Compound, Symmetry, Case, Method, Result
intermetallic Nb2Zn3Al3, Pmmm, spin-orbit: if heavy, r2SCAN, "minimum over directions of the phonon-limited resistivity ρ at 300 K (r2SCAN, with SOC correction if any) 10.93 μΩ·cm; maximum-to-minimum directional resistivity ratio from r2SCAN with any spin-orbit coupling correction 1.12; phonon-limited resistivity at 77 K from the Ziman formula (r2SCAN, including any spin-orbit correction) 1.25 μΩ·cm; phonon-limited TCR at 300 K (r2SCAN, including any SOC correction) 0.387 % per K; Drude relaxation time at 300 K (r2SCAN, with any spin-orbit correction) 16.8 fs; ħω_p (r2SCAN, incl. any SOC correction) 5.00 eV"
Nb5Be2Si (niobium beryllium silicide), I4/mcm, spin-orbit: if heavy, r2SCAN, "minimum over directions of the phonon-limited resistivity ρ at 300 K (r2SCAN, with SOC correction if any) 65.52 μΩ·cm; maximum-to-minimum directional resistivity ratio from r2SCAN with any spin-orbit coupling correction 1.30; phonon-limited resistivity at 77 K from the Ziman formula (r2SCAN, including any spin-orbit correction) 12.00 μΩ·cm; phonon-limited TCR at 300 K (r2SCAN, including any SOC correction) 0.371 % per K; Drude relaxation time at 300 K (r2SCAN, with any spin-orbit correction) 6.2 fs; ħω_p (r2SCAN, incl. any SOC correction) 3.18 eV"
Ti4AlC3 (titanium aluminum carbide), P63/mmc, spin-orbit: if heavy, r2SCAN, "minimum over directions of the phonon-limited resistivity ρ at 300 K (r2SCAN, with SOC correction if any) 12.34 μΩ·cm; maximum-to-minimum directional resistivity ratio from r2SCAN with any spin-orbit coupling correction 4.60; phonon-limited resistivity at 77 K from the Ziman formula (r2SCAN, including any spin-orbit correction) 0.98 μΩ·cm; phonon-limited TCR at 300 K (r2SCAN, including any SOC correction) 0.464 % per K; Drude relaxation time at 300 K (r2SCAN, with any spin-orbit correction) 33.0 fs; ħω_p (r2SCAN, incl. any SOC correction) 2.98 eV"
Sc3AlN, Pm-3m, -, r2SCAN, "minimum over directions of the phonon-limited resistivity ρ at 300 K (r2SCAN, with SOC correction if any) 22.53 μΩ·cm"
intermetallic Y2Zn16In, R3m, -, r2SCAN, "minimum over directions of the phonon-limited resistivity ρ at 300 K (r2SCAN, with SOC correction if any) 13.29 μΩ·cm"
Zr5Al2SiN, Cc, -, r2SCAN, "minimum over directions of the phonon-limited resistivity ρ at 300 K (r2SCAN, with SOC correction if any) 129.67 μΩ·cm"
intermetallic ScMgAl2, P4/mmm, spin-orbit: if heavy, r2SCAN, "minimum over directions of the phonon-limited resistivity ρ at 300 K (r2SCAN, with SOC correction if any) 7.17 μΩ·cm; maximum-to-minimum directional resistivity ratio from r2SCAN with any spin-orbit coupling correction 1.07; phonon-limited resistivity at 77 K from the Ziman formula (r2SCAN, including any spin-orbit correction) 0.70 μΩ·cm; phonon-limited TCR at 300 K (r2SCAN, including any SOC correction) 0.395 % per K; Drude relaxation time at 300 K (r2SCAN, with any spin-orbit correction) 25.0 fs; ħω_p (r2SCAN, incl. any SOC correction) 5.12 eV"
Ni4Si3P, Pm, spin-orbit: if heavy, r2SCAN, "minimum over directions of the phonon-limited resistivity ρ at 300 K (r2SCAN, with SOC correction if any) 15.05 μΩ·cm; maximum-to-minimum directional resistivity ratio from r2SCAN with any spin-orbit coupling correction 1.35; phonon-limited resistivity at 77 K from the Ziman formula (r2SCAN, including any spin-orbit correction) 1.92 μΩ·cm; phonon-limited TCR at 300 K (r2SCAN, including any SOC correction) 0.390 % per K; Drude relaxation time at 300 K (r2SCAN, with any spin-orbit correction) 12.6 fs; ħω_p (r2SCAN, incl. any SOC correction) 4.76 eV"
Li4Ag3Se (lithium silver selenide), Cmcm, spin-orbit: if heavy, r2SCAN, "minimum over directions of the phonon-limited resistivity ρ at 300 K (r2SCAN, with SOC correction if any) 8.88 μΩ·cm; maximum-to-minimum directional resistivity ratio from r2SCAN with any spin-orbit coupling correction 455.73; phonon-limited resistivity at 77 K from the Ziman formula (r2SCAN, including any spin-orbit correction) 2.27 μΩ·cm; phonon-limited TCR at 300 K (r2SCAN, including any SOC correction) 0.369 % per K; Drude relaxation time at 300 K 19.0 fs; ħω_p (r²SCAN) 4.34 eV"
Sc3Zr2N4 (scandium zirconium nitride), R-3m, -, r2SCAN, "minimum over directions of the phonon-limited resistivity ρ at 300 K (r2SCAN, with SOC correction if any) 24.13 μΩ·cm"
ordered ScSe0.5S0.5, P63/mmc, spin-orbit: if heavy, r2SCAN, "minimum over directions of the phonon-limited resistivity ρ at 300 K (r2SCAN, with SOC correction if any) 33.57 μΩ·cm; maximum-to-minimum directional resistivity ratio from r2SCAN with any spin-orbit coupling correction 2.89; phonon contribution to the electrical resistivity at 77 K (Ziman formula) 5.09 μΩ·cm; phonon-limited TCR at 300 K (r2SCAN, including any SOC correction) 0.380 % per K; Drude relaxation time at 300 K (r2SCAN, with any spin-orbit correction) 17.0 fs; ħω_p (r2SCAN, incl. any SOC correction) 2.59 eV"
Mg3B5C, P-62m, -, r2SCAN, "minimum over directions of the phonon-limited resistivity ρ at 300 K (r2SCAN, with SOC correction if any) 4.47 μΩ·cm"
LiNiAl4As2 (lithium nickel aluminum arsenide), R-3m, spin-orbit: if heavy, r2SCAN, "minimum over directions of the phonon-limited resistivity ρ at 300 K (r2SCAN, with SOC correction if any) 16.78 μΩ·cm; maximum-to-minimum directional resistivity ratio from r2SCAN with any spin-orbit coupling correction 6.33; phonon-limited resistivity at 77 K from the Ziman formula (r2SCAN, including any spin-orbit correction) 2.46 μΩ·cm; phonon-limited TCR at 300 K (r2SCAN, including any SOC correction) 0.402 % per K; Drude relaxation time at 300 K (r2SCAN, with any spin-orbit correction) 20.7 fs; ħω_p (r2SCAN, incl. any SOC correction) 3.19 eV"
CaYAl6, P4/mmm, spin-orbit: if heavy, r2SCAN, "minimum over directions of the phonon-limited resistivity ρ at 300 K (r2SCAN, with SOC correction if any) 12.14 μΩ·cm; maximum-to-minimum directional resistivity ratio from r2SCAN with any spin-orbit coupling correction 1.00; phonon-limited resistivity at 77 K from the Ziman formula (r2SCAN, including any spin-orbit correction) 1.43 μΩ·cm; phonon-limited TCR at 300 K (r2SCAN, including any SOC correction) 0.379 % per K; Drude relaxation time at 300 K (r2SCAN, with any spin-orbit correction) 12.6 fs; ħω_p (r2SCAN, incl. any SOC correction) 5.66 eV"
TiBe2C2 (titanium beryllium carbide), P-3m1, spin-orbit: if heavy, r2SCAN, "minimum over directions of the phonon-limited resistivity ρ at 300 K (r2SCAN, with SOC correction if any) 18.34 μΩ·cm; maximum-to-minimum directional resistivity ratio from r2SCAN with any spin-orbit coupling correction 1.01; phonon contribution to the electrical resistivity at 77 K (Ziman formula) 0.88 μΩ·cm; phonon-limited TCR at 300 K (r2SCAN, including any SOC correction) 0.519 % per K; Drude relaxation time at 300 K (r2SCAN, with any spin-orbit correction) 25.4 fs; ħω_p (r2SCAN, incl. any SOC correction) 3.23 eV"
α-V2C, -, spin-orbit: if heavy, r2SCAN, "minimum over directions of the phonon-limited resistivity ρ at 300 K (r2SCAN, with SOC correction if any) 40.88 μΩ·cm; maximum-to-minimum directional resistivity ratio from r2SCAN with any spin-orbit coupling correction 1.81; phonon-limited resistivity at 77 K from the Ziman formula (r2SCAN, including any spin-orbit correction) 4.29 μΩ·cm; temperature coefficient of resistivity (TCR) due to electron-phonon scattering at 300 K 0.426 % per K; Drude relaxation time at 300 K (r2SCAN, with any spin-orbit correction) 15.4 fs; ħω_p (r2SCAN, incl. any SOC correction) 2.52 eV"